First-principles data

Formula, Symmetry, Method, Lowest Γ-point phonon frequency excluding acoustic modes (imaginary reported as negative) [1/cm]
monoclinic Sr2V3O8 (strontium vanadium oxide), "C2/m, No. 12", MACE-MPA-0 (machine-learned potential), 106.5
orthorhombic Ti3VC4 (titanium vanadium carbide), "Cmmm, No. 65", GFN1-xTB (tight binding), 193.8